DFT (r2SCAN) gives Ta at the hcp Ru Σ7(0001) twist boundary (Ru-site substitution, solute areal density 2.26 nm⁻²) (remark: the solute changed the boundary's structure) a closest Ta-Ru approach of 2.63 angstrom, a Bader charge q$_B$ of the Ta impurity of 1.38 e and a solute-induced expansion normal to the boundary (relative to the clean boundary) of 0.07 angstrom.